## NaZn7O8 (sodium zinc oxide) (space group #115), far configuration
r2SCAN+D3(BJ)-ATM results
remark: doubtful
pair interaction energy (negative = attractive): 0.204 eV

## Pd6ZnBi (space group P4/mmm), neutral Zn-on-Bi antisite, 32-atom cell
HSE06 results
DOS near E_F (about ±0.4 eV): 0.555 states/eV per atom

## PtRh3Al4 intermetallic (space group #229)
PBEsol results
enthalpy of formation: -1.04 eV/atom

## ZrAuAgK2S4 (space group #21)
WC results
remark: doubtful: it includes the strain energy of another functional's geometry
alloy formation enthalpy from the C222 parent compounds K2Ag2ZrS4 and K2Au2ZrS4: 1.431 meV atom⁻¹

## ZrPd2Al5 intermetallic (space group #139), (100) surface, 4.1 Å slab
optB88-vdW results
DOS near E_F (about ±0.2 eV): 0.667 states/eV per atom

## CaMnCl6 (calcium manganese chloride), neutral manganese-on-chlorine antisite in a sheet, periodic cell with 32 atoms
HSE06 results
remark: doubtful: a label or description may not fit the structure that was computed
electron affinity χ: 6.54 eV

## TiNb3C2As2 (space group P3m1)
WC results
DOS near E_F (about ±0.4 eV): 0.316 states/eV per atom

## Zr3HfSe6Te2 (space group #156)
rVV10 results
DOS near E_F (about ±0.4 eV): 0.222 states/eV per atom

## MgV4S8 (magnesium vanadium sulfide) (space group #216), (001) surface, 4.9 Å slab
HSE06 results
remark: doubtful: the cells may be in different spin or electronic states, so their differences needn't come from the stated change
electron affinity χ: 5.05 eV

## Pd2AuAgSn4 intermetallic (space group #164)
LDA results
remark: doubtful: it includes the strain energy of another functional's geometry
enthalpy of formation: -0.27 eV/atom

## Ca9Te2SeC9 (space group P-62m)
r²SCAN results
atomic volume: 20.1 Å³/atom

## RbCs2AsF6 (space group #225), (110) surface, 13.3 Å slab
r²SCAN results
surface energy per unit area: 0.14 J m-2

## Nb2Pd intermetallic (space group #140)
r²SCAN results
enthalpy of formation: -0.08 eV/atom

## Ca5Mg4Y intermetallic (space group #123)
PET-OMat-S (machine-learned potential) results
isotropic shear modulus μ (Hill approximation): 12.20 GPa
Hill Young's modulus E_H: 31.39 GPa
elastic stiffness constant C11: 34.45 GPa
elastic stiffness constant C12: 18.71 GPa
elastic stiffness constant C13: 21.70 GPa
elastic stiffness constant C33: 28.30 GPa

## PdNi5 intermetallic (space group #189), (10-10) surface, 15.1 Å slab
MEAM (force field) results
surface energy per unit area: 1.89 J m-2

## Zr2S3Se (space group #12)
HSE06+D3 results
atomic volume: 24.6 Å³/atom